We ran HISS on a neutral Al vacancy in GaAlAs2 (Cm) (40-atom cell) and found that its average DOS within approximately ±0.4 eV of the Fermi level is 0.327 states/eV per atom. We ran r2SCAN+SOC on Ge at the C position (GeC) (next to 3 Si and 1 Ti) in NbTi₂SiC₄ (P3m1) (1/16 substitution) and found that its average DOS within approximately ±0.4 eV of the Fermi level is 0.322 states/eV per atom. When neutral interstitial Li (Liᵢ) in ZrPt₃S₂Se₆ (P3m1) (36-atom host supercell) is calculated with LDA, the average DOS within approximately ±0.4 eV of the Fermi level is 0.272 states/eV per atom. We ran HSE06 on neutral La on the Mg site (LaMg) in MgLaPtGe₂ (I4̄m2) (25-atom host supercell) and found that its average DOS within approximately ±0.4 eV of the Fermi level is 0.221 states/eV per atom. We ran rVV10 on VMo₂TaS₈ (P3m1) (remark: doubtful) and found that its average DOS within approximately ±0.4 eV of the Fermi level is 0.288 states/eV per atom and its spin polarisation near the Fermi level is -17.08 %. When neutral interstitial N (Nᵢ) in Ag₃In₄Sn (P3m1) (32-atom host supercell) is calculated with HSE06 (remark: doubtful), the average DOS within approximately ±0.4 eV of the Fermi level is 0.321 states/eV per atom. We ran PBEsol on S at the Te position (STe) in 1T-platinum ditelluride (1/18 substitution) (remark: doubtful: it relaxed to a cell whose proportions differ from the given one's by over 8%) and found that its average DOS within approximately ±0.4 eV of the Fermi level is 0.391 states/eV per atom. When Pd₂NiAu (P4/mmm) is calculated with r2SCAN-L, the average DOS within approximately ±0.4 eV of the Fermi level is 0.903 states/eV per atom and the maximum atom-resolved spin moment is 0.897 μB.